| Compound | Space group | Method | Surface energy [J/m²] |
|---|---|---|---|
| (0001)-oriented Ag1 K2 surface | P63/mmc | r²SCAN+rVV10 | 0.1 |